lone copper adatom at a B step on Cu(111) whose edge has zinc in every second site by r2SCAN+rVV10 (remark: the added element's arrangement is assumed) → distance to the nearest Cu atom at the step's foot 2.36 Å, qB at the foot of the step -0.01 e, Hirshfeld local magnetic moment magnitude at the bottom of the step 0.00 μB